According to r²SCAN, Ga2Ag6Sr (space group P4/mmm) has an electrons per atom (filled shells, Ag 4d) of 9.8, a band centre from the Fermi level (filled shells, Ag 4d) of -4.88 eV, an electrons per atom (filled shells, Ga 4s) of 1.4, a band centre from the Fermi level (filled shells, Ga 4s) of -6.60 eV, an electrons per atom (filled shells, Ga 4p) of 2.7 and a band centre from the Fermi level (filled shells, Ga 4p) of -2.46 eV. According to r²SCAN, CuRh4Zr3 (space group Pmmm) has an electrons per atom (filled shells, Zr 4d) of 2.9, a band centre from the Fermi level (filled shells, Zr 4d) of -3.30 eV, an electrons per atom (filled shells, Rh 4d) of 8.3, a band centre from the Fermi level (filled shells, Rh 4d) of -3.14 eV, an electrons per atom (filled shells, Cu 3d) of 9.7 and a band centre from the Fermi level (filled shells, Cu 3d) of -3.12 eV. According to r2SCAN+rVV10, C8H4F3NO3 (space group Pnma) has an electrons per atom (filled shells, N 2p) of 2.0, a band centre from the valence band top (filled shells, N 2p) of -7.10 eV, an electrons per atom (filled shells, F 2p) of 5.2 and a band centre from the valence band top (filled shells, F 2p) of -4.99 eV. At the r²SCAN level, LiBa4Y2Cu5O14 (space group Fmm2) shows an electrons per atom (filled shells, O 2p) of 5.1 and a band centre from the Fermi level (filled shells, O 2p) of -2.49 eV. According to r²SCAN, Cr3CAs (space group Cmcm) has an electrons per atom (filled shells, Cr 3d) of 5.0, a band centre from the Fermi level (filled shells, Cr 3d) of -2.54 eV, an electrons per atom (filled shells, C 2p) of 3.4, a band centre from the Fermi level (filled shells, C 2p) of -4.45 eV, an electrons per atom (filled shells, As 4s) of 1.5 and a band centre from the Fermi level (filled shells, As 4s) of -12.18 eV. At the r2SCAN+rVV10 level, C7H6N6O2 (space group P-1) shows an electrons per atom (filled shells, N 2p) of 3.1 and a band centre from the valence band top (filled shells, N 2p) of -5.05 eV. At the r2SCAN+rVV10 level, PuTl2Se3 (space group P21/m) shows an electrons per atom (filled shells, Tl 6s) of 1.9, a band centre from the valence band top (filled shells, Tl 6s) of -4.21 eV, an electrons per atom (filled shells, Tl 6p) of 1.0, an electrons per atom (filled shells, Pu 6d) of 2.3, an electrons per atom (filled shells, Pu 5f) of 5.1 and a band centre from the valence band top (filled shells, Pu 5f) of -1.51 eV. According to r2SCAN+rVV10, C14H21NO4 (space group P-1) has an electrons per atom (filled shells, N 2p) of 2.6 and a band centre from the valence band top (filled shells, N 2p) of -6.89 eV. At the r²SCAN level, Ga10CoLa3 (space group Pmmm) shows an electrons per atom (filled shells, Ga 4s) of 1.0, a band centre from the Fermi level (filled shells, Ga 4s) of -6.62 eV, an electrons per atom (filled shells, Ga 4p) of 2.1 and a band centre from the Fermi level (filled shells, Ga 4p) of -2.96 eV. At the r²SCAN level, Nb2Ta3 (space group I4/mmm) shows an electrons per atom (filled shells, Ta 5d) of 4.0, a band centre from the Fermi level (filled shells, Ta 5d) of -1.67 eV, an electrons per atom (filled shells, Nb 4d) of 4.3 and a band centre from the Fermi level (filled shells, Nb 4d) of -1.69 eV. At the r2SCAN+rVV10 level, C6H8B2O4 (space group P-1) shows an electrons per atom (filled shells, O 2p) of 4.9 and a band centre from the valence band top (filled shells, O 2p) of -4.67 eV. At the r2SCAN+rVV10 level, SrLiCs2Br5 (space group Cmc21) shows an electrons per atom (filled shells, Cs 5p) of 6.0, a band centre from the valence band top (filled shells, Cs 5p) of -6.29 eV, an electrons per atom (filled shells, Br 4p) of 5.8 and a band centre from the valence band top (filled shells, Br 4p) of -0.96 eV. According to r2SCAN+rVV10, GaCsAsH (space group P3m1) has an electrons per atom (filled shells, Cs 5p) of 5.9, a band centre from the valence band top (filled shells, Cs 5p) of -8.87 eV, an electrons per atom (filled shells, Ga 4s) of 1.0, a band centre from the valence band top (filled shells, Ga 4s) of -6.62 eV, an electrons per atom (filled shells, Ga 4p) of 2.0 and an electrons per atom (filled shells, As 4s) of 1.5. At the r²SCAN level, Ga9MgY2 (space group P4/mmm) shows an electrons per atom (filled shells, Y 4d) of 2.4, a band centre from the Fermi level (filled shells, Y 4d) of -2.77 eV, an electrons per atom (filled shells, Ga 4s) of 1.2, a band centre from the Fermi level (filled shells, Ga 4s) of -6.02 eV, an electrons per atom (filled shells, Ga 4p) of 2.0 and a band centre from the Fermi level (filled shells, Ga 4p) of -3.54 eV. At the r2SCAN+rVV10 level, Bi2La6Sb3Se (space group C2/m) shows an electrons per atom (filled shells, La 5d) of 2.0, an electrons per atom (filled shells, La 4f) of 0.2, a band centre from the Fermi level (filled shells, La 4f) of -1.75 eV, an electrons per atom (filled shells, Bi 6s) of 1.6, a band centre from the Fermi level (filled shells, Bi 6s) of -10.64 eV and an electrons per atom (filled shells, Bi 6p) of 3.7. At the r²SCAN level, AlY (space group Pm-3m) shows an electrons per atom (filled shells, Y 4d) of 2.2, a band centre from the Fermi level (filled shells, Y 4d) of -2.19 eV, an electrons per atom (filled shells, Al 3p) of 2.1 and a band centre from the Fermi level (filled shells, Al 3p) of -2.30 eV. At the r²SCAN level, V4RuRh4 (space group I4/mmm) shows an electrons per atom (filled shells, V 3d) of 3.8, a band centre from the Fermi level (filled shells, V 3d) of -2.13 eV, an electrons per atom (filled shells, Ru 4d) of 7.3, a band centre from the Fermi level (filled shells, Ru 4d) of -3.09 eV, an electrons per atom (filled shells, Rh 4d) of 8.2 and a band centre from the Fermi level (filled shells, Rh 4d) of -3.36 eV. At the r²SCAN level, AgCoCaGe (space group P4/nmm) shows an electrons per atom (filled shells, Co 3d) of 8.0, a band centre from the Fermi level (filled shells, Co 3d) of -1.88 eV, an electrons per atom (filled shells, Ag 4d) of 9.9, a band centre from the Fermi level (filled shells, Ag 4d) of -4.94 eV, an electrons per atom (filled shells, Ge 4s) of 1.6 and a band centre from the Fermi level (filled shells, Ge 4s) of -9.06 eV. According to r2SCAN+rVV10, antifluorite Na2Se has an electrons per atom (filled shells, Se 4p) of 5.4 and a band centre from the valence band top (filled shells, Se 4p) of -0.65 eV. At the r²SCAN level, In3Cu7La2 (space group P2/m) shows an electrons per atom (filled shells, La 5d) of 2.4, a band centre from the Fermi level (filled shells, La 5d) of -2.15 eV, an electrons per atom (filled shells, La 4f) of 0.2, a band centre from the Fermi level (filled shells, La 4f) of -1.83 eV, an electrons per atom (filled shells, Cu 3d) of 9.7 and a band centre from the Fermi level (filled shells, Cu 3d) of -2.99 eV. According to r²SCAN, Zn2Pt9Mn (space group P4/mmm) has an electrons per atom (filled shells, Mn 3d) of 5.5, a band centre from the Fermi level (filled shells, Mn 3d) of -2.90 eV, an electrons per atom (filled shells, Pt 5d) of 9.0, a band centre from the Fermi level (filled shells, Pt 5d) of -3.41 eV, an electrons per atom (filled shells, Zn 3d) of 10 and a band centre from the Fermi level (filled shells, Zn 3d) of -7.15 eV. At the r²SCAN level, YSc3S4 (space group Cmmm) shows an electrons per atom (filled shells, Y 4d) of 2.3, an electrons per atom (filled shells, Sc 3d) of 2.0, a band centre from the Fermi level (filled shells, Sc 3d) of -3.50 eV, an electrons per atom (filled shells, S 3p) of 4.7 and a band centre from the Fermi level (filled shells, S 3p) of -5.65 eV. According to r2SCAN+U, Rb2MnV2O6Cl2 (space group Iba2) has an electrons per atom (filled shells, O 2p) of 4.8, a band centre from the valence band top (filled shells, O 2p) of -3.22 eV, an electrons per atom (filled shells, Cl 3p) of 5.7 and a band centre from the valence band top (filled shells, Cl 3p) of -1.86 eV. At the r2SCAN+U level, MnUF6·3H2O (space group C2/c) shows an electrons per atom (filled shells, Mn 3d) of 5.1, a band centre from the valence band top (filled shells, Mn 3d) of -2.19 eV, an electrons per atom (filled shells, U 6d) of 1.1, a band centre from the valence band top (filled shells, U 6d) of -5.63 eV, an electrons per atom (filled shells, U 5f) of 2.5 and a band centre from the valence band top (filled shells, U 5f) of -1.02 eV. According to r²SCAN, LaPtCuGa5 (space group Imm2) has an electrons per atom (filled shells, Cu 3d) of 9.7, a band centre from the Fermi level (filled shells, Cu 3d) of -3.90 eV, an electrons per atom (filled shells, Ga 4s) of 1.1, a band centre from the Fermi level (filled shells, Ga 4s) of -6.74 eV, an electrons per atom (filled shells, Ga 4p) of 2.1 and a band centre from the Fermi level (filled shells, Ga 4p) of -3.92 eV. According to r2SCAN+U+rVV10, MnCdCs2Br6 (space group R-3m) has an electrons per atom (filled shells, Br 4p) of 5.7 and a band centre from the valence band top (filled shells, Br 4p) of -1.69 eV. At the r²SCAN level, Nb4TaBa3O15 (space group P4/mbm) shows an electrons per atom (filled shells, O 2p) of 4.9 and a band centre from the Fermi level (filled shells, O 2p) of -5.13 eV. According to r2SCAN+rVV10, CoBaP (space group P4/nmm) has an electrons per atom (filled shells, Ba 5p) of 6.0, a band centre from the Fermi level (filled shells, Ba 5p) of -14.07 eV, an electrons per atom (filled shells, Co 3d) of 8.0, a band centre from the Fermi level (filled shells, Co 3d) of -2.20 eV, an electrons per atom (filled shells, P 3p) of 4.1 and a band centre from the Fermi level (filled shells, P 3p) of -4.19 eV. At the r²SCAN level, Sn6Sr2Ba (space group P6/mmm) shows an electrons per atom (filled shells, Ba 5p) of 6.0, a band centre from the Fermi level (filled shells, Ba 5p) of -13.93 eV, an electrons per atom (filled shells, Sn 5s) of 1.6, a band centre from the Fermi level (filled shells, Sn 5s) of -7.23 eV, an electrons per atom (filled shells, Sn 5p) of 3.1 and a band centre from the Fermi level (filled shells, Sn 5p) of -2.47 eV. At the r2SCAN+rVV10 level, SnPbCa2Cl8 (space group P2/m) shows an electrons per atom (filled shells, Cl 3p) of 5.6 and a band centre from the valence band top (filled shells, Cl 3p) of -2.49 eV. According to r²SCAN, TiAgSn (space group P63/mmc) has an electrons per atom (filled shells, Ti 3d) of 3.0, a band centre from the Fermi level (filled shells, Ti 3d) of -1.42 eV, an electrons per atom (filled shells, Ag 4d) of 9.7, a band centre from the Fermi level (filled shells, Ag 4d) of -5.89 eV, an electrons per atom (filled shells, Sn 5s) of 1.5 and a band centre from the Fermi level (filled shells, Sn 5s) of -8.36 eV. According to r2SCAN+rVV10, Au2K6ICl3 (space group C2/m) has an electrons per atom (filled shells, K 3p) of 6.0, a band centre from the valence band top (filled shells, K 3p) of -12.68 eV, an electrons per atom (filled shells, Au 5d) of 9.9, a band centre from the valence band top (filled shells, Au 5d) of -1.20 eV, an electrons per atom (filled shells, I 5p) of 5.7 and a band centre from the valence band top (filled shells, I 5p) of -1.21 eV.